First-principles data

PBEsol gives Al₆AgCa (P4/mmm, No. 123) a density of electronic states g(E) within roughly 0.4 eV on either side of the Fermi level of 0.266 states/eV per atom.
HSE06 predicts that a (110)-oriented Rh₂MgSi surface (Fm3̄m, No. 225) (d_slab = 10.5 Å) (remark: doubtful) has an E_vac − EF of 4.2 eV.
PBEsol predicts that the Co_Ta defect in orthorhombic lanthanum tantalate (1/4 substitution) has a ΔE_sub of 8.8 eV.
r2SCAN gives Ni₁₆Cu₂Al₂₇ (C2/m, No. 12) (two solute atoms near each other) a density of electronic states g(E) within roughly 0.4 eV on either side of the Fermi level of 0.236 states/eV per atom and a pairwise interaction energy ΔE_int (positive = repulsive) of 0.028 eV.
r2SCAN+D3(BJ) predicts that the neutral V_Ti defect in TiClI₂ (Cmcm, No. 63) (32-atom supercell) has a total magnetic moment per cell of 3.999 Bohr magnetons and a maximum local spin moment of 0.968 Bohr magnetons.
PBEsol predicts that the Si_As defect (site 4 of 4) in AlGa₇P₄As₄ (P3m1, No. 156) (1/12 substitution) has a ΔE_sub of 1.3 eV.
HSE06+BSE gives BaCaMo2O8 (I-4) a ground-state direct-exciton binding energy of 1.888 eV, a lowest bright exciton energy of 3.958 eV and a 589 nm refractive index with excitonic contributions included of 1.992.
rVV10 predicts that a sheet of HgCdTe₂ (P2₁/c, No. 14) (1L) has an electron affinity (EA) of 4.3 eV.
HSE06 predicts that a (111)-oriented CeCs₂I₆ surface (Fm3̄m, No. 225) (d_slab = 6.8 Å) has a VBM depth below vacuum of 6.5 eV.
HSE06 gives a (001)-oriented ZrCuNaTe₃ surface (Pnma, No. 62) (d_slab = 5.4 Å) a VBM depth below vacuum of 5.2 eV.
optB88-vdW gives Al₆CuNi₃Pt₂ (Cm, No. 8) a density of electronic states g(E) within roughly 0.4 eV on either side of the Fermi level of 0.305 states/eV per atom.
r2SCAN gives the (311) surface of NiSi2 (Fm-3m) (14.6 Å film) an E_vac − EF of 5.0 eV. As measured, NiSi2 (Fm-3m) has a work function of 5.03 eV.